gaseous ScCp2(CF3) / PBE0-D3(BJ) / minimum Sc-C distance from the central atom to a ligand: 2.247 Å / upper end of the range of central Sc to ligand C distances: 2.472 Å / IAO atomic charge at the Sc centre: 1.25 e / q_Bader(Sc), central atom: 1.84 e
gaseous ScCp⁻, doublet, anion of: (cyclopentadienyl)scandium / ωB97X-D3(BJ) / min. Sc-C distance (centre to ligand): 2.480 Å / longest Sc–C distance from the central atom to a ligand: 2.560 Å
gaseous ScCp2, name: bis(cyclopentadienyl)scandium / ωB97X-D3(BJ) / min. Sc-C distance (centre to ligand): 2.402 Å / longest Sc–C distance from the central atom to a ligand: 2.485 Å / angle at Sc between the Cp ring centers: 179 degrees
gaseous ScCp2I / PBE0-D3(BJ) / minimum Sc-C distance from the central atom to a ligand: 2.440 Å / upper end of the range of central Sc to ligand C distances: 2.466 Å / Sc-L bond length (L bound through I): 2.769 Å / IAO atomic charge at the Sc centre: 1.22 e / q_Bader(Sc), central atom: 1.80 e